{"formula": "MgTaPd6", "sg": "P4/mmm", "xc": "r²SCAN", "V/N [Å3/atom]": 15.2}